* Heusler Co2MnSi (space group Fm-3m), (110) surface, 7.8 Å film: LDA net spin moment 1.02 μB per atom
* orthorhombic Ni3 Pd1(100) surface (space group Pmmn), film thickness 8.4 Å: PBE net spin moment 0.61 μB per atom
* orthorhombic Br1 Cr1 S1 (space group Pmmn), 2D sheet, number of layers: 1: PW91+U net spin moment 1.00 μB per atom
* MoFe2B4 (space group Immm), (001) surface, 12.5 Å film: optB86b-vdW net spin moment 0.31 μB per atom
* Cu1 O4 Sr2, (001) surface slab, slab thickness of about 12 Å, indexed in the ordered cell, Sr atoms nearest the surface replaced with Ca: PBEsol net spin moment 0.01 μB per atom
* TiVO4 (space group I-4m2): PBEsol net spin moment 0.16 μB per atom
* orthorhombic Fe1 Nb1 O4(100) surface (space group Cmmm), film thickness 6.5 Å: PBEsol (remark: not the ground state) net spin moment 0.73 μB per atom
* MnBi2Te4 (space group R-3m), sheet, 2 layers: PBE+D3(BJ) net spin moment 0.71 μB per atom
* Fe3Ni (space group Cmmm): WC net spin moment 1.88 μB per atom
* trigonal Fe1 Mn1 Te2 (space group P$\bar{3}$m1): RPBE net spin moment 1.25 μB per atom
* cubic Fe1 Mn1 (space group Pm$\bar{3}$m): MS2 net spin moment 3.01 μB per atom
* rutile VO$_2$: PBEsol net spin moment 0.33 μB per atom
* hexagonal Sc2 V1 (space group P$\bar{6}$m2): PBE net spin moment 0.27 μB per atom
* hexagonal ordered FeSe$_{0.5}$Te$_{0.5}$(11$\bar{2}$0) surface (space group P$\bar{6}$m2), film thickness 3.9 Å: PW91 net spin moment 1.09 μB per atom
* trigonal Co2 Fe1 (space group P$\bar{3}$m1): PBEsol net spin moment 1.98 μB per atom
* monoclinic Co1 Pt1(001) surface (space group P2/m), film thickness 6.5 Å: PBEsol net spin moment 1.14 μB per atom